## trigonal NiCuSb2 in P-3m1, no. 164
r²SCAN results
formation energy: -0.13 eV/atom

## barium monoferrite (BaFe2S4) in I4/m
r2SCAN+rVV10 results
volume: 22.2 Å³/atom

## orthorhombic NaAuSe in Cmme, no. 67
r²SCAN results
electronic permittivity: 5.35

## orthorhombic K4NaAlS4 in I222, no. 23
HSE06 results
computed band gap: 3.72 eV

## Ca7Mg5Te4O24 in R3
r²SCAN results
static dielectric constant: 15.0

## Ir3S8 in R-3
r²SCAN results
volume: 16.7 Å³/atom

## CaBiS2I in C2/m
an optimally tuned hybrid (PBE-based, with a spin-orbit correction) results
computed excess of the least direct gap over the band gap, by the optimally tuned hybrid: 0.06 eV

## ZrSiTe in P4/nmm
optB88-vdW results
density: 6.04 g/cm³
states at Fermi level: 0.23 per eV per atom
experiment: density 6.309 g/cm³ (tetragonal, X-ray density from lattice parameters)

## KLi2PS4 in I-42m, temperature: 300
Boltzmann equation in PET-MAD, on a structure that the potential relaxed and DFT didn't results
mean lattice thermal conductivity at 300 K by the Boltzmann equation in a learned potential: 3.02 W/(m K)
lattice thermal conductivity in its best direction at 300 K by the Boltzmann equation in a learned potential: 3.41 W/(m K)
lattice thermal conductivity in its worst direction at 300 K by the Boltzmann equation in a learned potential: 2.25 W/(m K)
ratio of the best direction's lattice thermal conductivity to the worst's at 300 K by the Boltzmann equation in a learned potential: 1.51
mean lattice thermal conductivity with one isotope of each element at 300 K by the Boltzmann equation in a learned potential: 3.05 W/(m K)
mean width of the phonons, as a share of their frequency, at 300 K by the Boltzmann equation in a learned potential: 2.7 %

## orthorhombic SrTe2Cl in Cmcm, no. 63
r2SCAN+rVV10 results
formation energy: -1.54 eV/atom

## triclinic AlGeTe3 in P-1, no. 2
HSE06 results
computed band gap: 0.89 eV

## Li2SrSi in Pmmn
r²SCAN results
formation energy: -0.36 eV/atom

## tetragonal CaRu2P2 in I4/mmm, no. 139
phonons alone in PBEsol, at 300 K results
mean free path of electrons at 300 K: 11.7 nm

## rhombohedral Lu2TaMoC4 in R-3m, no. 166
r²SCAN results
magnetic moment: 0.00 μB/atom

## tetragonal Cs2MgI2Br2 in I4/mmm, no. 139
r2SCAN+rVV10 results
magnetic moment: 0.00 μB/atom

## tetragonal ZnAuVO4 in I-4, no. 82
HSE06 results
computed least direct gap: 2.88 eV
computed band gap with spin-orbit coupling: 2.24 eV